Computed values

Crystal & Space group & Case & Method & Remark & Result \\
\hline
gallium(III) nitride & - & Mn-Be pair (Mn_Ga–Be_Ga), charge +1, spin 1, about Cs symmetry, nucleus: Ga with 4 N at 1.93 to 2.02 Å, 3.2 Å from the atom with the most spin, mean of 2 alike & r2SCAN on HSE06 geometries & - & CQ(⁶⁹Ga) 22.0 MHz; local spin population from Voronoi analysis 0.008 electrons \\
the reaction SiH3CH3* → CH3* + SiH3* on Ni-terminated δ-Ni2Si(100) (axes b < a < c) precovered with 13.4 Si per nm² & - & 1.05 nm² cell & optB88-vdW//rev-vdW-DF2 & the same calculation in rev-vdW-DF2 missed its lab check on clean surfaces' barriers; the surface itself rearranges & Ea from the adsorbed reactant 1.67 eV; reverse Ea relative to isolated adsorbed products 2.84 eV; transition-state level on the energy profile, with the gas-phase reactant as zero 1.22 eV \\
monoclinic hafnia & - & Zr-In pair (Zr_Hf–In_Hf), charge +1, spin 1, about C1 symmetry, nucleus: Hf with 7 O at 2.07 to 2.19 Å, 3.71 Å from the atom with the most spin & PBEsol on HSE06 geometries & the isotropic part lacks core polarization & A_iso(¹⁷⁷Hf) -9.31 MHz; ¹⁷⁷Hf anisotropic hyperfine parameter b (A∥ = a + 2b) 0.26 MHz \\
the reaction Ir(CH2CHCH2)* → Ir(CH2CHCH)* + H* on Si-terminated IrSi(011) (axes b < a < c) precovered with 2.5 Cl per nm² & - & 1.57 nm² cell & RPBE//rev-vdW-DF2 & this method puts whole depositions too far uphill & surface reaction energy ΔE, each adsorbate in its own cell 0.86 eV \\
β-phase Si3N4 (0001) surface functionalized with fluorine at 6.0 atoms/nm² and NH at 6.0 groups/nm² & - & etch step (*N)SiF3 + H(g) → *N• + SiHF3(g) (H• breaking the last Si-N back bond, from the Si side; once the site has reacted with 2 HF), computational cell spanning 1.50 nm² in the surface plane & HSE06-D3(BJ)//r2SCAN+rVV10 & one edge is a state of the slab's back & slab LUMO energy vs. vacuum after reaction, with any gas-phase product removed -4.76 eV \\
β-Ga2O3 & C2/m & Ti on Ga's site next to Zn on Ga's site, charge 0, on the Ga site with 6 O at 1.94 to 2.07 Å, atom: O with 1 Ti at 1.82 Å, 1 Ga at 1.85 Å and 1 Zn at 2.14 Å, 1.8 Å from the defect & PBEsol ΔSCF on r2SCAN geometries & such values missed their lab check & O 1s core-level shift relative to the same site in the perfect crystal 0.10 eV; O 1s BE shift referenced to the mean over O sites in the pristine host -0.12 eV \\
α-cristobalite SiO2(101) with 4.9 single silanols per nm² & - & band of the Si-O stretch of OH bonded to Si (mixed with the motion of the slab's own bonds; 2 modes per cell) at the reacting site after the step O-H* + Si(nPr)Cl3 → O-Si(nPr)Cl2* + HCl, 1.6 nm² cell & GGA-PBEsol & not checked against measurements; the product may have lower forms & infrared intensity I⊥ (per cell, field perpendicular to the surface plane) 42 km/mol \\
amorphous 10:1:1 indium-gallium-zinc oxide & - & Ga atom (neighbours O at 1.82, 1.83, 1.84 and 1.90 Å; nearest metal In at 3.28 Å), quenched sample no. 5, free of defects & HSE06 ΔSCF on r2SCAN geometries & not checked against measurements; a learned potential made the glass & Ga 2p core-level shift (CLS) from the mean Ga binding energy in the pristine film -0.34 eV \\
4H-silicon carbide & - & S replacing Si (S_Si), 4H host, defect with charge +2 and trigonal C3v symmetry & r2SCAN meta-GGA & - & mean S–C distance (defect S to 4 C neighbours) 1.801 Å; total spin magnetic moment 0 μ_B \\
Σ3 (111)[1-10] symmetric tilt grain-boundary diffusion of interstitial N in CsCl-type IrAl & - & - & GGA-PBEsol & not checked against measurements & segregation energy referenced to the identical defect in bulk IrAl (negative values favor segregation) -2.12 eV \\
near-interface V_Ga at Al2O3/GaN(0001) & - & 3.4 Å from the Al2O3/Ga-face GaN(0001) interface (interface 1), on the GaN side & HSE06 hybrid DFT & one site in one model; a metastable level; the defect moves or rebonds away from this site; includes a wider rearrangement of the stack; this method missed its lab check & +2/+1 trap level above the GaN valence band edge 3.05 eV; +1/0 trap level above the GaN valence band edge 1.39 eV \\
elementary step N(CH3)2* → CH3NCH2* + H* on the Si termination of NbSi2(10-12) at 5.9 nm⁻² N precoverage & - & 1.53 nm² of surface per periodic cell & r2SCAN+rVV10//rev-vdW-DF2 & the same calculation in rev-vdW-DF2 missed its lab check on clean surfaces' barriers; the surface itself rearranges; the layer rearranges into a lower form than its reference; the layer has a lower arrangement that the search missed; the barrier may be too low, as DFT didn't follow the whole path & reverse Ea relative to isolated adsorbed products 1.60 eV \\
OSG network (SiCOH) of composition Si32C16O48H32 whose bridging units are 25% CH2 & - & reaction Si-C + HBr → Si-Br + H-C of one molecule with one Si-C bond, at a typical Si–C linkage of 1.85 Å, target Si bonded to 2 O and 2 C, leaving C to 2 H and 2 Si, with Si–C–X angles of 109°, 109° and 110° & PBE0-D3(BJ) on r2SCAN+rVV10 geometries & the glass is a bond-switching model & calculated band gap at Γ of the host cell before the molecule is added 7.13 eV; calculated band gap Eg of the simulation cell (Γ point, pre-reactive complex) 7.19 eV; calculated gamma-point energy gap of the simulation cell at the TS geometry 6.09 eV; calculated zone-center band gap of the reacted supercell 7.06 eV \\
RhCl(CO)2* → RhCl(CO)* + CO* on the Al/Rh-terminated RhAl(110) surface with 15.8 preadsorbed Al atoms/nm² & - & 1.01 nm² of surface per periodic cell & optB88-vdW//rev-vdW-DF2 & the same calculation in rev-vdW-DF2 missed its lab check on clean surfaces' barriers; the surface itself rearranges; a bond is so stretched that an adsorbate may be little more than its pieces; an adsorbed state may be short-lived; it may split as it lands; the barrier may be far too high, as the path may not begin at the reactant's lowest pose; the saddle has no imaginary mode on a rigid slab & Ea from the adsorbed reactant 0.14 eV \\
bilayer of WSiGeN4 (N-Si-N-W-N-Ge-N from the bottom) on WSi2N4 in AbBcBbA BcCaCcB stacking & - & sites labeled bottom to top, uppercase for anions and lowercase for cations, strained to the same lattice parameter & HSE06 on r2SCAN+rVV10 geometries & not checked against measurements & vacuum-aligned VBM at Γ (upper-side vacuum) -5.872 eV; projected weight of the highest-energy valence band state on layer 1 from the bottom 91 %; projected weight of the highest-energy valence band state on layer 2 from the bottom 9 %; E_CBM(K) − E_vac (top side) -3.536 eV; wavefunction weight on layer 1 from the bottom at the conduction band edge Ec 0.00 %; wavefunction weight on layer 2 from the bottom at the conduction band edge Ec 100 % \\
α-Al2O3 & R-3c & Hf on Al's site next to Zr on Al's site, charge -1, spin 1/2, about C1 symmetry & r2SCAN on HSE06 geometries & - & total aluminum spin population 0.03 electrons; total hafnium spin population 0.27 electrons; total oxygen spin population 0.31 electrons; total zirconium spin population 0.38 electrons \\